crystal & case & functional & remark & mean reaction energy, ΔE$_{rxn}$, per molecule [eV] & ΔE for re-adding the most weakly bound molecule to the layer [eV] \\
\hline
amorphous Si3N4 with 4.3 NH2 and 4.3 NH per nm² & full inhibitor layer of chlorotrimethylsilane (bound by SiMe3Cl + H* → SiC3H9* + HCl), 1.16 nm² cell, 2.6 molecules per nm² & HSE06-D3(BJ)//r2SCAN+rVV10 & r2SCAN+rVV10 missed its lab check on layers' densities and losses; one patch of a glass that a learned potential made; the full layer is unfavourable at 200 °C and 100 Pa; the slab has a lower form; this layer may not form & 0.15 & 0.43 \\
a-HfO$_2$ (F coverage: 6.7 nm⁻²) & full inhibitor layer of (dimethylamino)trimethylsilane (bound by SiMe3(NMe2) + F* → C2H6N* + SiC3H9F), 1.19 nm² supercell, coverage of 2.5 molecules/nm² & HSE06-D3(BJ)//r2SCAN+rVV10 & r2SCAN+rVV10 missed its lab check on layers' densities and losses; another form might fill its gaps; one patch of a glass that a learned potential made; the slab has a lower form; this layer may not form & -0.23 & -0.09 \\
bare copper(111) & full inhibitor layer of p-toluidine (bound by toluidine → C7H8N* + ½ H2), 1.48 nm² supercell, coverage of 4.0 molecules/nm² & r2SCAN+rVV10 & this method missed its lab check on layers' densities and losses & -0.53 & -0.73 \\
bare platinum(111) & full inhibitor layer of butanal (bound by butanal → C4H7O* + ½ H2), 1.67 nm² supercell, coverage of 5.4 molecules/nm² & rev-vdW-DF2//r2SCAN+rVV10 & r2SCAN+rVV10 missed its lab check on layers' densities and losses & -1.04 & -0.66 \\
bare molybdenum(110) & full inhibitor layer of methoxytrimethylsilane (bound by SiMe3(OMe) → SiC4H11O* + ½ H2), 1.54 nm² supercell, coverage of 2.6 molecules/nm² & RPBE//r2SCAN+rVV10 & r2SCAN+rVV10 missed its lab check on layers' densities and losses & 0.41 & 0.74 \\
bare TiN(100) & full inhibitor layer of 1-hexyne (bound by BuCCH → C6H9* + ½ H2), 1.78 nm² cell, 5.6 molecules per nm² & optB88-vdW//r2SCAN+rVV10 & r2SCAN+rVV10 missed its lab check on layers' densities and losses; its electronic state is in doubt; the full layer is unfavourable at 200 °C and 100 Pa & -0.78 & -0.76 \\
bare cobalt(0001) & full inhibitor layer of butanal (bound by butanal → C4H7O* + ½ H2), 1.47 nm² supercell, coverage of 6.1 molecules/nm² & optB88-vdW//r2SCAN+rVV10 & r2SCAN+rVV10 missed its lab check on layers' densities and losses & -0.89 & -1.11 \\
amorphous SiO2 with 4.1 OH per nm² & full inhibitor layer of bis(dimethylamino)dimethylsilane (bound by SiMe2(NMe2)2 + H* → SiC4H12N* + C2H7N), 1.45 nm² cell, 2.1 molecules per nm² & r2SCAN+rVV10 & this method missed its lab check on layers' densities and losses; one patch of a glass that a learned potential made; the slab has a lower form & -1.12 & -1.20 \\
amorphous Al2O3 with 7.2 OH per nm² & full inhibitor layer of 1-hexyne (bound by BuCCH + H* → C6H11*), 1.11 nm² cell, 3.6 molecules per nm² & rev-vdW-DF2//r2SCAN+rVV10 & r2SCAN+rVV10 missed its lab check on layers' densities and losses; one patch of a glass that a learned potential made; sensitive to the site; the slab has a lower form; this layer may not form & -1.84 & -1.72 \\
bare tungsten(110) & full inhibitor layer of methoxytrimethylsilane (bound by SiMe3(OMe) → SiC4H11O* + ½ H2), 1.48 nm² supercell, coverage of 2.7 molecules/nm² & optB88-vdW//r2SCAN+rVV10 & r2SCAN+rVV10 missed its lab check on layers' densities and losses; a molecule has in effect broken & -1.06 & -1.00 \\
hydroxylated monoclinic ZrO$_2$ ($\bar{1}$11) surface with a bridging OH density of 4.5 nm⁻² & full inhibitor layer of bis(dimethylamino)dimethylsilane (bound by SiMe2(NMe2)2 + H* → SiC4H12N* + C2H7N), 1.33 nm² supercell, coverage of 2.3 molecules/nm² & r2SCAN+rVV10 & this method missed its lab check on layers' densities and losses & -1.62 & -1.55 \\
bare ruthenium(0001) & full inhibitor layer of acetylacetone (enol) (bound by Hacac → C5H7O2* + ½ H2), 1.57 nm² supercell, coverage of 2.5 molecules/nm² & rev-vdW-DF2//r2SCAN+rVV10 & r2SCAN+rVV10 missed its lab check on layers' densities and losses & -1.54 & -0.87 \\
amorphous WO$_3$ slab with a surface OH density of 4.1 per nm², modeling the native oxide on tungsten & full inhibitor layer of aniline (bound by aniline + OH* → C6H6N* + H2O), 1.46 nm² supercell, coverage of 2.7 molecules/nm² & rev-vdW-DF2//r2SCAN+rVV10 & r2SCAN+rVV10 missed its lab check on layers' densities and losses; one patch of a glass that a learned potential made; this layer may not form & 0.00 & 0.17 \\
pristine C54-TiSi$_2$(001) & full inhibitor layer of ethanol (bound by EtOH → C2H5O* + H*), 1.57 nm² supercell, coverage of 5.1 molecules/nm² & rev-vdW-DF2//r2SCAN+rVV10 & r2SCAN+rVV10 missed its lab check on layers' densities and losses; the slab has a lower form & -1.74 & -0.96 \\
amorphous RuO$_2$ film on Ru(0001) bearing 3.8 OH/nm² (model of the native oxide on Ru) & full inhibitor layer of acetylacetone (enol) (bound by Hacac + OH* → C5H7O2* + H2O), 1.57 nm² supercell, coverage of 2.5 molecules/nm² & RPBE//r2SCAN+rVV10 & r2SCAN+rVV10 missed its lab check on layers' densities and losses; its electronic state is in doubt; one patch of a glass that a learned potential made; sensitive to the site & 0.54 & 0.93 \\
Cu$_2$O(100) with 5.6×10¹⁴ cm⁻² bridging OH (copper native oxide model) & full inhibitor layer of 3-hexyne (bound by hexyne + H* → C6H11*), 1.43 nm² supercell, coverage of 2.8 molecules/nm² & HSE06-D3(BJ)//r2SCAN+rVV10 & r2SCAN+rVV10 missed its lab check on layers' densities and losses; this layer may not form & -1.80 & -1.90 \\